DFT results

gas-phase dissociation PMe2(OiPr)⁺ → PMe2⁺ + OiPr / ωB97M-V//ωB97X-D3(BJ) (remark: not checked against measurements) / dissociation energy D_0: 3.89 eV